Calculated properties

compound  space group  theory  compression modulus [GPa]
Ga3NiSc3Ge2  P-62m  PBEsol  102